DFT results

Task: estimate the DFT-PBEsol result for zincblende GaBi.
Answer: density of states within about 0.2 eV of the Fermi level 0.095 states/eV per atom